Simulation summary

r2SCAN+rVV10 gives the band of the Si-O stretch of OH bonded to Si (the lower in wavenumber of 2 such; 2 modes per cell) at the reacting site after the step O-H* + SiMe3(OMe) → O-SiMe2(OMe)* + CH4 on amorphous SiO2 surface with 4.1 OH groups per nm² (1.5 nm² cell) (remark: such values missed their lab check in r2SCAN+rVV10; one small patch, and a learned potential made the glass; the product may have lower forms) a harmonic wavenumber (intensity-weighted mean) of 956 cm-1 and a harmonic wavenumber with D in place of H of 958 cm-1.